First-principles data

Q: What does r2SCAN meta-GGA give for MoRbCsO4 (P21/m)?
A: The nearest neighbours (Mo–O) is 1.76 Å, the nearest neighbours (Rb–O) is 2.88 Å and the nearest neighbours (Cs–O) is 3.18 Å.